Calculated properties

Calculations on AsO8Sr3V [R3m] with r2SCAN+D3(BJ)-ATM yield a lowest zone-center optical phonon frequency (negative if imaginary) of -52.03 cm⁻¹, an orientationally averaged electronic relative permittivity εr,∞ of 3.388, a static refractive index n(0) averaged over directions of 1.841 and a birefringence n∥ − n⊥ relative to the optic axis of 0.015.